First-principles data

LDA (VWN) run on ordered InCl0.5I0.5 (Amm2) finished: calculated band gap = 0.94 eV
HSEsol run on Cd2STe (P4/mmm) finished: calculated band gap = 0.00 eV